We ran ωB97X-D3(BJ) on the reaction of Co(acac)2 with SiH2Cl2 in the gas phase to give Co(acac)Cl and SiH2ClOC(CH3)(CHC(CH3)(O)) (acac: acetylacetonate) and found that its distance between the Co and O atoms of the reacting bond in the first reactant is 1.95 Å, its Mayer bond order (MBO) of the reactive Co–O bond in the first reactant is 0.97, its q_Hirshfeld(Co) in the first reactant is 0.43 e, its Si–Cl interatomic distance for the bond undergoing reaction in the second reactant is 2.04 Å, its Mayer bond order in reactant 2 of the Si–Cl bond involved in the reaction is 1.18 and its Hirshfeld charge at the Si center of the second reactant is 0.35 e.